Rh2CdPbGe2 (Cm) was studied in SevenNet-0 (machine-learned potential) (remark: doubtful: the cell and its end members may not have kept one structure), where its energy of mixing from Rh2CdPb3 and Rh2CdGe3 in the Fmm2 structure equals 63.40 meV/atom.